| Formula | Space group | System | Method | Remark | Result |
|---|---|---|---|---|---|
| In4SSe7Zn2 | R3m, No. 160 | - | r2SCAN | - | density ρ 5.70 g/cm³; energy relative to competing phases 42 meV/atom; cohesive energy (E_coh) 3.09 eV/atom |
| As2HfMg | Fd-3m, No. 227 | - | r2SCAN | - | net spin moment 0.00 Bohr magnetons per atom |
| Ga2PrPt | Cmcm, No. 63 | - | r2SCAN | - | G 42 GPa; elastic modulus (E) 109 GPa |
| HfN5Ti4 (110) | I4/mmm, No. 139 | - | r2SCAN | - | surface energy 1.44 J/m^2 |
| BaHfTe3 | Pnma, No. 62 | - | r2SCAN | - | density ρ 6.81 g/cm³; energy relative to competing phases 13 meV/atom; cohesive energy (E_coh) 4.48 eV/atom |
| O11Pb3Ru3 (100) | Pn-3, No. 201 | - | r2SCAN | - | surface energy 0.72 J/m^2 |
| zeta′-Ag2Ga (11-21) | - | alternate slab termination | r2SCAN | - | surface energy 0.85 J/m^2 |
| LiN4TiV2 (010) | Cmmm, No. 65 | - | PBEsol | - | surface energy 1.18 J/m^2 |
| AsBe2N3 (001) | Cmc21, No. 36 | - | r2SCAN | may be polar | surface energy 2.13 J/m^2 |
| B2BeFe2 | P4/mbm, No. 127 | - | r2SCAN | - | net spin moment 0.00 Bohr magnetons per atom |
| Ag17Ca2 | R-3m, No. 166 | - | r2SCAN | - | density ρ 8.57 g/cm³; energy relative to competing phases 18 meV/atom; cohesive energy (E_coh) 2.87 eV/atom; DOS(EF) 0.27 per eV per atom |
| CaCuFS | P4/nmm, No. 129 | - | r2SCAN | - | net spin moment 0.00 Bohr magnetons per atom |